DFT results

aqueous cleavage of the Si-O bond of Si(OH)2-O in the ring Si(OH)2O(Si(OH)2O)2 (a cluster model of strained SiO2) by F⁻, with 3 extra explicit water molecules and 1 M etchant, via an associative route by r2SCAN-D4/SMD//B3LYP-D4 (remark: this method missed its lab check) -> Gibbs energy barrier at 25 °C (largest rise from the reactants or any minimum reached first) 53.3 kJ/mol, log10 of the Eyring rate per bond in s⁻¹ (25 °C, 1 mol/L of etchant) 3.5